Calculated properties

## V2O5 (space group P4/nmm)
r2SCAN+rVV10 results
energy gain on self-trapping of an excess electron: 0.04 eV
electron polaron level below the CBM: 0.77 eV